hexagonal Al1 Au5 in P-62m, no. 189, (10-10) surface, t_film = 17.2 Å; HSE12s; vacuum work function: 4.74 eV
cubic Nb1 Ta1 V1 W1 in F-43m, no. 216, (110) surface, t_film = 4.5 Å; r²SCAN; vacuum work function: 4.56 eV